First-principles data

1. GaInAsSb (space group Cm): sX-LDA computed bandgap 0.00 eV
2. ScLiSi2O6 (space group C2/c), (001)-oriented surface, 5.0 Å slab: HISS computed bandgap 5.62 eV
3. NaCuZrTe3 (space group Pnma), (100) surface, 22.1 Å film: HSE06 computed bandgap 0.58 eV
4. RuNbP (space group Pnma), (001)-oriented surface, 3.6 Å slab: r2SCAN+D3(BJ)-ATM computed bandgap 0.00 eV
5. Mn5Nb4Zr (space group P4/mmm), (110)-oriented surface, 4.3 Å slab: r2SCAN computed bandgap 0.00 eV
6. AgAu2 (space group Cmcm), (100)-oriented surface, 4.1 Å slab: HSE06 computed bandgap 0.00 eV
7. IrCoAl2 (space group P4/mmm), (110) surface, 4.1 Å film: HSE06 computed bandgap 0.00 eV
8. MgLiNaTe2 (space group Cm): HSE06 computed bandgap 2.77 eV
9. Sn3P4 (space group R-3m), (11-20)-oriented surface, 4.1 Å slab: r2SCAN computed bandgap 0.00 eV
10. AgBaSF (space group P4/nmm), (100)-oriented surface, 8.4 Å slab: HSE06 computed bandgap 2.39 eV
11. SrMgZnGe2 (space group I-4m2), (100) surface, 6.6 Å film: HSE06 computed bandgap 0.00 eV
12. molybdenum trioxide (space group Cc): LDA computed bandgap 1.89 eV; vs experiment: MoO3 (Pnma): band gap = 2.9 eV (crystalline)